- magnesia, (Sc<sub>Mg</sub> + Sc<sub>Mg</sub>) complex, charge 0, spin 1, about D2h symmetry, nucleus: Mg with 6 O at 2.08 to 2.15 Å, 2.95 Å from the atom with the most spin, mean of 4 alike: HSE06 (remark: the isotropic part lacks core polarization) principal ²⁵Mg hyperfine value (smallest in size) 0.12 MHz, principal ²⁵Mg hyperfine value (middle in size) 0.18 MHz, principal ²⁵Mg hyperfine value (largest in size) -0.57 MHz